hcp Rh(0001), 13.2 Å film / GGA-PBE / density of states within about 0.2 eV of the Fermi level: 1.969 states/eV per atom
Pt2Al9(001) [P21/c], 13.2 Å film / PET-OMat-S (machine-learned potential) / surface energy: 1.2 J/m2
Fe8CoNi7 [P2/m] / MACE-MPA-0 (machine-learned potential) / bulk modulus: 172 GPa
BiSb3S2Te4(010) [Cm], 4.2 Å film / DFT-LDA / mean distance to the nearest neighbour: 2.617 Å / distance between the film's outermost nuclei: 4.041 Å / shortest distance between two atoms: 2.406 Å
SnSi7GeC7 [R3m] / RPBE (remark: doubtful: it includes the strain energy of another functional's geometry) / energy of mixing from SnSi7Ge8 and SnSi7C8 in the I-4m2 structure: 283.7 meV/atom
AlB2-type TaB2 [P6/mmm], Zr substituting for Ta, under +0.75% of biaxial strain in the (0001) plane, 1 in 8 / GGA-PBEsol (remark: doubtful: it includes the strain energy of another functional's geometry) / substitution energy: -1.3 eV
Li4H3O3Cl [P21/m] / GGA-PBE (remark: doubtful) / hole mass (harmonic mean over directions): 4.302 m_e
MoB4(110) [Immm], 7.6 Å film / GGA-PBE (remark: doubtful: it includes the strain energy of another functional's geometry) / surface energy: 2.0 J/m2
PdNiSi [P-62m] / PET-OMat-S (machine-learned potential) / volume: 13 Å³/atom
Ti3Al5 [Pmmm], neutral missing Ti atom (VTi) (next to 10 Al and 2 Ti), 32-atom cell / GGA-PBEsol / mean outward shift of the defect site's first shell of neighbours: -0.027 Å / largest shift of a host atom: 0.106 Å
ordered In0.375Ga0.625N [P3m1] / DFT-LDA (remark: doubtful: it includes the strain energy of another functional's geometry) / energy of formation: -0.7 eV/atom
TiMoGe2Si2 [C2] / vdW-DF-cx / calculated band gap: 0.0 eV
ordered Hf0.5Zr0.5O2 [Pc], neutral missing Zr atom (VZr), 24-atom cell / GGA-PBEsol (remark: doubtful: the moment doesn't fit the electron count, so bands are partly filled on this k-mesh) / net spin moment of the cell: 1.146 μB / largest spin moment on one atom: 0.520 μB
ZrTiNbN3 [Imm2], neutral Zr antisite on the Nb site (ZrNb), 30-atom cell / r²SCAN / density of states within about 0.4 eV of the Fermi level: 0.376 states/eV per atom
rock-salt LuBi [Fm-3m], (001) surface, 6.1 Å film / DFT-LDA (remark: doubtful: it includes the strain energy of another functional's geometry) / surface energy: 0.7 J/m2
ThPd2H2(11-20) [P6/mmm], 9.2 Å film / r2SCAN+SOC (remark: doubtful: it includes the strain energy of another functional's geometry) / surface energy: 1.2 J/m2